Calculated properties

compound; case; theory; remark; result
an extra Al atom in amorphous SiOₓ with x = 1.75; charge 0, mean over cells' lowest sites; r2SCAN meta-GGA; the glass is a bond-switching model; total spin magnetic moment 1 μB
missing O atom near the interface of amorphous HfO2 with amorphous Al2O3; 1.9 Å from interface 2 in a-Al2O3, coordinated by 3 Al and 1 Hf; HSE06 hybrid DFT; one site in one model; "integrated spin density in charge state +1 1 μB; minimum aluminum–aluminum separation across the vacancy in the +1 charge state 2.83 Å; largest atomic Hirshfeld spin population, on Hf, charge state +1 0.26 μB"
near-interfacial O_i defect in an a-SiO2/a-InGaZnO4 stack; 1.6 Å deep in the amorphous SiO2 measured from interface #2, number of bonds: 2 to O for charge +2 e, 2 to Si for charge -2 e; HSE06 hybrid DFT; "one site in one model; the defect moves or rebonds away from this site"; "integrated spin density in charge state -2 0.00 μB; length of the shortest bond formed by the O atom, with Si, charge state -2 1.586 Å; Q(O) from IAO analysis, charge state -2 -0.90 e"
an O vacancy with added 2 H near the interface of amorphous Al2O3 on amorphous InGaZnO4; 6.6 Å into the amorphous InGaZnO4 from interface 2; HSE06 hybrid DFT; "one site in one model; the passivant doesn't stay bonded at the defect"; integrated spin density in charge state +4 0.00 μB
missing Si atom close to the SiO2/Si(110) heterointerface; 4.7 Å into the Si from interface 1, Si coordination 4; HSE06 hybrid DFT; one site in one model; "integrated spin density in charge state -1 1 μB; minimum silicon–silicon separation across the vacancy in the -1 charge state 2.70 Å; largest atomic Hirshfeld spin population, on Si, charge state -1 0.25 μB"
adatom of Ti on free-standing puckered monolayer GeS; -; HSE06 hybrid DFT; "the same atoms are lower as another defect; such sites, shapes and spins missed their lab check"; "total spin moment, charge state +2 2 μB; nearest-neighbor distance of the Ti atom (to S) in the +2 charge state 2.44 Å; z(Ti) − z(outer atomic plane), charge state q = +2 0.54 Å; Bader charge of Ti for the defect in charge state +2 1.36 e; total spin moment, charge state +1 1 μB; nearest-neighbor distance of the Ti atom (to S) in the +1 charge state 2.26 Å"
freestanding 1T-PtSe2 monolayer with one Se adatom; -; HSE06 hybrid DFT; such sites, shapes and spins missed their lab check; "total spin moment, charge state +1 1 μB; total spin moment, charge state 0 0.0 μB; total spin moment, charge state -1 1 μB"
freestanding 1T-ZrS2 monolayer with one F adatom; -; HSE06 hybrid DFT; such sites, shapes and spins missed their lab check; "total spin moment, charge state +2 1 μB; nearest-neighbor distance of the F atom (to Zr) in the +2 charge state 1.88 Å; z(F) − z(outer atomic plane), charge state q = +2 1.40 Å; Bader charge of F for the defect in charge state +2 -0.67 e; total spin moment, charge state +1 0.0 μB; nearest-neighbor distance of the F atom (to S) in the +1 charge state 1.59 Å"